Simulation summary

We ran binary-encounter-Bethe (BEB) theory on Hartree-Fock orbitals with an ωB97M-V threshold on gaseous GeMe3Br (name: bromotrimethylgermane) (remark: not checked against measurements) and found that its electron-impact ionization rate coefficient (Maxwellian electrons, kT = 2 eV) is 4.7e-16 m³/s, its electron-impact ionization rate coefficient (Maxwellian electrons, kT = 3 eV) is 3.7e-15 m³/s, its electron-impact ionization rate coefficient (Maxwellian electrons, kT = 5 eV) is 2.4e-14 m³/s and its electron-impact ionization rate coefficient (Maxwellian electrons, kT = 10 eV) is 1.2e-13 m³/s.
We ran rev-vdW-DF2 on Sc(CH3NC(CH3)NCH2)(Me-amd) adsorbed on Al/Sc-terminated Al3Sc(111) (Me-amd: N,N'-dimethylacetamidinate) and found that its longest C-N bond length within the adsorbate is 1.46 Å, its longest Sc-C bond length within the adsorbate is 2.66 Å and its C-C bond length within the adsorbate is 1.50 Å.
When BCl2⁻ formation through loss of neutral NCO in DEA to gaseous BCl2(NCO) is calculated with r2SCAN-D4//ωB97X-D3(BJ) (remark: not checked against measurements), the thermochemical threshold energy at 0 K is 4.36 eV.
We ran PBEsol + non-self-consistent spin-orbit coupling on rescaled r2SCAN geometries on an isolated 0.24 nm thick (111) slab of metallic silver (Ag) in Fm-3m (1 atomic layer, 300 K, current along [10-1]) (remark: not checked against measurements) and found that its ballistic conductance per width is 3.09 G₀/nm, its ballistic conductance per cross-sectional area is 1.02 ×10¹⁵ S/m², its ratio to the bulk's ballistic conductance per area is 1.10 and its ratio to the bulk's conductivity (at the same constant relaxation time) is 1.17.
When bis(cyclopentadienyl)dimethylhafnium adsorbed on a full inhibitor layer of bis(dimethylamino)dimethylsilane (bound by SiMe2(NMe2)2 + H* → SiC4H12N* + C2H7N; 1.7 per nm²), less one molecule per cell, on OH-terminated amorphous HfO2 (6.7 OH nm⁻²) (1.19 nm² cell) is calculated with transition-state theory on rev-vdW-DF2//r2SCAN+rVV10 (remark: not checked against measurements; one patch of a glass that a learned potential made; with estimated vibrations), the Arrhenius activation energy of molecular desorption (250 °C) is 0.89 eV, the log10 of the rate constant of molecular desorption in s⁻¹ (150 °C) is 7.2, the log10 of the rate constant of molecular desorption in s⁻¹ (250 °C) is 9.2 and the log10 of the rate constant of molecular desorption in s⁻¹ (350 °C) is 10.6.
When an indium atom occupying a zinc lattice site in zinc monoxide (ZnO) (charge +1, no free-carrier scattering, 1e20 defects/cm³) is calculated with HSE06 (partly with r2SCAN force constants) + T-matrix and Boltzmann transport (remark: the same calculation in r2SCAN missed its lab check on dopants that give free carriers; the defect's scattering is probably a little low), the lattice thermal conductivity at 300 K (perpendicular to c) is 41.9 W/(m K) and the lattice thermal conductivity at 300 K (along c) is 42.2 W/(m K).
When the gas-phase dissociative electron attachment e⁻ + CH2Ph → Ph + CH2⁻ (parent molecule: benzyl radical) is calculated with CCSD(T)//ωB97X-D3(BJ) (remark: not checked against measurements), the thermochemical threshold energy at 0 K is 4.60 eV.
When an O atom (bonded to 1 In and 3 Ga at 1.91 to 2.58 Å) in amorphous In-Ga-Zn oxide (In:Ga:Zn = 1:2:1) (defect-free, quenched sample 3) is calculated with LAK on r2SCAN geometries (remark: such values missed their lab check; a learned potential made the glass), the quadrupole coupling C_Q of ¹⁷O is 4.62 MHz.
We ran PBEsol on rescaled r2SCAN geometries on an isolated 0.7 nm thick (10-10) slab of elemental ruthenium (Ru) in P63/mmc (6 atomic layers, both faces Ru-terminated and cut 0.78 Å above the next layer, with 8.7 Cl atoms/nm² adsorbed in an ordered layer on the top face, 300 K, current along [1-210]) (remark: not checked against measurements; functionals differ widely on its moments; the adsorbed atoms are so close that they probably repel and overlap) and found that its ballistic conductance per width is 12.9 G₀/nm, its ballistic conductance per cross-sectional area is 1.43 ×10¹⁵ S/m², its ratio to the bulk's ballistic conductance per area is 0.971, its ratio to the bulk's conductivity (at the same constant relaxation time) is 0.579 and its ratio to the clean film's ballistic conductance (along the same crystal direction) is 0.759.
When the gas-phase reaction MoOF4 + Si(NH2)(OSiH3)3 → MoO(NH2)F3 + SiF(OSiH3)3 (second reactant: a molecular model of an amino group on oxide; surface modeled: silicon oxynitride) is calculated with transition-state theory with Eckart tunneling on r2SCAN-D4//ωB97X-D3(BJ) (remark: not checked against measurements; overstated, as the saddle lies below the reactants), the log10 of the rate constant in cm³ molecule⁻¹ s⁻¹ (100 °C, high-pressure limit) is -16.7, the log10 of the rate constant in cm³ molecule⁻¹ s⁻¹ (200 °C, high-pressure limit) is -16.8, the log10 of the rate constant in cm³ molecule⁻¹ s⁻¹ (300 °C, high-pressure limit) is -16.9 and the log10 of the rate constant in cm³ molecule⁻¹ s⁻¹ (400 °C, high-pressure limit) is -16.9.
When randomly placed Si atoms on Ti sites in TiSi2 in Fddd (6.2 per 100 lattice sites, or 19% of the Ti sites) is calculated with DFT (PBEsol) (remark: many defects may have changed form on relaxing), the shortest distance from Ti to the nearest Ti is 3.01 Å, the shortest distance from Ti to the nearest Si is 2.46 Å and the shortest distance from Si to the nearest Si is 2.33 Å.
We ran r2SCAN meta-GGA on a gallium atom occupying a silicon lattice site in C11b moly disilicide (remark: not checked against measurements) and found that its lowest principal value of the elastic dipole (positive if it expands the crystal) is 1.0 eV, its middle principal value of the elastic dipole (positive if it expands the crystal) is 1.0 eV and its highest principal value of the elastic dipole (positive if it expands the crystal) is 8.0 eV.